Computed values

PBEsol on r2SCAN+rVV10 geometries gives an orthorhombic (Pca2_1) Hf$_{0.5}$Zr$_{0.5}$O$_2$(001) ferroelectric capacitor with Mo(110) electrodes at zero bias (8 cation planes thick, ordered alloy, bcc Mo strained to fit the film, abrupt single-domain model, polarization counted from cubic fluorite, with 1/2 O removed and 1/2 F added for each outermost cation at its top interface, polarized toward the top interface) (remark: not checked against measurements) a change in electron barrier height at the top interface relative to the stoichiometric interface of 0.12 eV.
ωB97X-D3(BJ) gives the prereaction complex for the insertion NiCl$_2$(g) + SiHCl(g) → Ni(SiHCl$_2$)Cl(g) (spin multiplicity 3) a relative entropy at 298 K and 1 bar (vs. separated reactants) of -142.9 J/(mol K), a length of the extra nickel-chlorine bond connecting the two reaction partners of 2.25 angstrom, a Mayer bond order of the additional Ni–Cl bond between the two reactants of 0.63, a Hirshfeld fragment charge (first reactant) of 0.04 e and a net spin population (α − β) on the first reactant moiety of 1.92.
PBEsol ΔSCF on r2SCAN geometries gives Ca on Al's site next to a vacancy of N in wurtzite AlN (space group P63mc) (charge +2, atom: Ca with 4 N at 2.21 to 2.86 Å, part of the defect) (remark: such values missed their lab check, which had only other elements) a Ca 2p core-level binding energy shift relative to substitutional Ca on the Al site in charge state -1 of 2.70 eV.
HSE06 on r2SCAN geometries gives nitrogen replacing silicon at the carbon-core 90° Shockley partial basal dislocation in SiC (space group P6$_3$mc, No. 186) (4H polytype, Burgers vector 1/3⟨1-100⟩, line along ⟨11-20⟩, glide plane (0001), core structure: glide set, with the single-period reconstruction, one defect per 12.3 Å of line) (remark: not checked against measurements) an equilibrium charge state q at the dislocation core for E$_F$ = E$_{VBM}$ + E$_g$/2 of 1 e, a stable q (bulk site, E$_F$ − E$_V$ = E$_g$/2) of 1 e, a charge transition level ε(+1/0) at the dislocation core, relative to the bulk VBM of 1.59 eV, a charge transition level ε(0/-1) at the dislocation core, relative to the bulk VBM of 2.17 eV, a (+1/0) transition level above the bulk valence band maximum for the defect in bulk material of 1.83 eV and a (0/-1) transition level above the bulk valence band maximum for the defect in bulk material of 2.13 eV.
rev-vdW-DF2 with spin-orbit coupling predicts that an antiparallel bilayer of H-WTe2 on SnS2 in AbC BaB stacking (atomic planes listed from the bottom, A/B/C for anions, layers strained to share one in-plane unit cell) (remark: not checked against measurements; rough, as the gap is nearly or fully closed) has an E$_{VBM}$(K) − E$_{vac}$ (top side) of -4.691 eV, a layer 1 contribution to the VBM (layers counted from the bottom) of 1 %, a layer 2 contribution to the VBM (layers counted from the bottom) of 99 %, a vacuum-aligned CBM at M (top-side vacuum reference) of -4.927 eV, a share of the CBM partial charge density in layer 1 from the bottom of 98 % and a share of the CBM partial charge density in layer 2 from the bottom of 2 %.
RPBE on r2SCAN geometries predicts that Zn on the Si site in ZrSi$_2$ (space group Cmcm, No. 63) (most favorable crystallographically distinct site, rich conditions limited only by the pure elements or spontaneous vacancies, no other intermetallics or compounds included) (remark: not checked against measurements) has a defect formation energy of dissolved Zn, Zr-rich chemical potentials, bulk Zn reference of -0.66 eV and a defect formation energy of dissolved Zn, Si-rich chemical potentials, bulk Zn reference of 0.17 eV.
r2SCAN molecular dynamics gives a lattice Sb atom given an initial recoil energy in Sb$_2$Te$_3$ (tetradymite structure, 6-fold coordinated by Te, 140-atom supercell at 0 K, r2SCAN+rVV10 lattice constants, recoil ~3° from [11$\bar{2}$0] and 43° from a bond direction, impact parameter 0.2 Å with the Sb atom 4.3 Å ahead, single trajectory at 7.57 eV recoil energy) a PKA displacement magnitude Δr(t = 8.04 fs) of 0.28 angstrom, a PKA displacement magnitude Δr(t = 11.33 fs) of 0.39 angstrom, a PKA displacement magnitude Δr(t = 18.04 fs) of 0.61 angstrom, a PKA displacement magnitude Δr(t = 25.1 fs) of 0.83 angstrom, a PKA displacement magnitude Δr(t = 36.98 fs) of 1.16 angstrom and a PKA displacement magnitude Δr(t = 52.15 fs) of 1.48 angstrom.
r2SCAN+rVV10 predicts that the removal of one surface atom as CBr(g) on diamond(100)-(2×1), with one H on each dimer atom, after replacing 4.0 H per nm² by Br (1.01 nm² cell) (remark: not checked against measurements; an upper bound) has a minimum removal energy over the sites sampled, any ligands coming from the surface of 9.39 eV.